Computed values

When (cyclopentadienyl)tris(dimethylamido)hafnium adsorbed on a full inhibitor layer of benzotriazole (bound by benzotriazole + OH* → C6H4N3* + H2O; 4.2 per nm²) on non-crystalline HfO2 with 6.7 surface OH groups per square nanometer (10 Pa gas pressure, 1.19 nm² cell) is calculated with transition-state theory on HSE06-D3(BJ)//r2SCAN+rVV10 (remark: not checked against measurements; one patch of a glass that a learned potential made; with estimated vibrations), the lg θeq for molecular adsorption at 250 °C, with no reactions considered is -6.9.
When bis(ethylcyclopentadienyl)manganese adsorbed on bare TiN(100) (1.16 nm² cell) is calculated with rev-vdW-DF2//r2SCAN+rVV10 (remark: not checked against measurements; crowded by its periodic images; the adsorbed molecule has a nearly broken bond; the gas's spin state is unsure), the molecular adsorption energy (negative if bound) is -1.76 eV.
We ran transition-state theory on optB88-vdW//r2SCAN+rVV10 on the reaction HfCl4 → HfCl3* + Cl* (opening one of the surface's Si-O bonds) on α-cristobalite SiO2(101) surface with 4.9 OCH3 groups per nm² (10 Pa gas pressure, 1.63 nm² cell) (remark: r2SCAN+rVV10 missed its lab check on sticking probabilities; a higher saddle may lie on the way; with estimated vibrations) and found that its log10 of the rate constant from the adsorbed state in s⁻¹ at 250 °C is -5.3.
When the reaction Rh(acac)3 → Rh(acac)2* + acac* (Rh(acac)3 = tris(acetylacetonato)rhodium) at a full inhibitor layer of aniline (bound by aniline → C6H6N* + ½ H2; 1.9 per nm²) on clean (0001) facet of Ru (1.57 nm² surface unit cell) is calculated with r2SCAN+rVV10, the QTAIM charge of the reacting Rh atom at the transition state is 0.70 e.
When the reaction Hf(NMe2)4 → C8H23HfN4* + H* (by C-H scission; Hf(NMe2)4 = tetrakis(dimethylamido)hafnium) at a full inhibitor layer of (tert-butyl)(dimethylamino)dimethylsilane (bound by SiMe2(tBu)(NMe2) → SiC8H20N* + ½ H2; 2.0 per nm²) on clean (110) facet of W (10 Pa gas pressure, 1.48 nm² cell) is calculated with transition-state theory on r2SCAN+rVV10 (remark: not checked against measurements; a product has no bond to the surface, and might desorb; the inhibitors move aside, over an unknown barrier; with estimated vibrations), the log10(k_rev/s⁻¹) at 250 °C is 7.2.